{"formula": "shorted capacitor of polar (Pca21) Hf0.5Zr0.5O2 (001) on Ti-ended TiN(111) and under Ta-ended TaN(111)", "case": "8 cation planes thick, ordered alloy, rock-salt TiN and rock-salt TaN strained to fit the film, abrupt single-domain model, polarization counted from cubic fluorite, polarized toward the top interface", "xc": "RPBE on r2SCAN+rVV10 geometries", "remark": "the same calculation in HSE06 missed its lab check", "n-type Schottky barrier with polarisation pointing away from the interface [eV]": 0.88, "φBn at the interface where P points from the film into the electrode [eV]": 1.63, "hole barrier height for polarization directed away from the interface [eV]": 3.29, "hole Schottky barrier height with polarization pointing toward the interface [eV]": 2.54}
{"formula": "the gas-phase dissociative ionization e⁻ + CrCp(NH2) → Cr(NH2)⁺ + Cp + 2 e⁻", "xc": "PBE0-D3(BJ)//ωB97X-D3(BJ)", "remark": "not checked against measurements", "0 K thermochemical threshold energy [eV]": 10.35}
{"formula": "amorphous 5:1:3 indium-gallium-zinc oxide", "case": "Zn atom (neighbours O at 1.94, 1.96 and 1.97 Å; H at 1.64 Å; nearest metal Zn at 2.89 Å; 1.64 Å from the defect) at an O vacancy holding one H (charge -1; as H on metal; the missing O was bonded to 2 In and 2 Zn; nearest metals In at 1.6 Å, In at 2.0 Å, Zn at 2.1 Å, Zn at 3.2 Å and Zn at 3.5 Å)", "xc": "HSE06 on r2SCAN geometries", "remark": "such values missed their lab check; a learned potential made the glass; metals trap two of the electrons, and in HSE06 such forms are almost never as stable as charge +1", "⁶⁷Zn C_Q [MHz]": 10.7, "asymmetry parameter η of the electric field gradient tensor": 0.26}
{"formula": "nitrogen substituting for oxygen together with added hydrogen near the amorphous Al2O3/amorphous InGa3Zn2O8 interface", "case": "2.5 Å into the amorphous InGa3Zn2O8 from interface 1", "xc": "r2SCAN meta-GGA", "remark": "one site in one model; shallow levels aren't counted; the passivant doesn't stay bonded at the defect; includes a wider rearrangement of the stack; a more oxidized form may be more stable", "equilibrium trap charge state with EF at Ev of a-InGa3Zn2O8 [e]": 6, "most stable charge state when EF lies at the CBM of a-InGa3Zn2O8 [e]": 0.00}
{"formula": "Si(100)(2×1) with two H atoms per dimer (one on each Si)", "case": "etch step (*Si)2(*SiH)Si• + C2F6(g) → (*Si)2(*SiH)SiF + CF3(CF2)(g) (the dangling bond taking F from C2F6), 1.18 nm² cell", "xc": "r2SCAN+rVV10", "remark": "its k-points omit Γ, so the gap may be too wide", "E_LUMO of the reacted slab (E_vac = 0, any gas product removed) [eV]": -3.79}
{"formula": "perovskite-phase BaZrO3 with 2 indium substituted for zirconium and 1 oxygen vacancy for every 8 formula units", "case": "lowest arrangement found, stress-free, space group Pmm2, pseudocubic axes a ≤ b ≤ c, single domain at 0 K and fixed strain", "xc": "r2SCAN+rVV10 with PBEsol's Born charges and ε∞", "remark": "this method missed its lab check; the cell is polar, so this may be a frozen ferroelectric's response; its symmetry isn't settled", "Tr(ε_static)/3": 41.1, "static relative permittivity along the a axis": 36.5, "εb(0)": 45.7, "static permittivity parallel to the c axis": 41.1}
{"formula": "ordered In0.25Al0.75P", "sg": "P-43m", "case": "Fe at an interstitial site, an ordered alloy, with the pure elements as reservoirs", "xc": "r2SCAN with HSE06 band edges", "remark": "a lower state may be missing; not checked against measurements", "formation energy ΔEf with the Fermi level at the center of the bandgap [eV]": 1.91, "stable charge state q at midgap EF [e]": 1}
{"formula": "4H-SiC", "sg": "P63mc", "case": "Al on Si's site next to interstitial F, 4H polytype, charge -1, spin 1/2, on the hexagonal site of Si, about C1 symmetry, nucleus: Al with 1 F at 1.77 Å and 3 C at 1.94 to 1.99 Å, part of the defect, 2.44 Å from the atom with the most spin", "xc": "HSE06 hybrid DFT", "remark": "this charge is never the stable one", "aluminum-27 nuclear quadrupole coupling eQV_zz/h [MHz]": 21.7, "ηQ": 0.13, "N↑ − N↓ in the atom's Voronoi cell [electrons]": 0.048, "s-orbital spin population in the atom's PAW sphere [electrons]": -0.001, "l = 1 component of the spin population in the atom's PAW sphere [electrons]": 0.012, "d-projected spin magnetization within the atom's PAW sphere [electrons]": 0.008}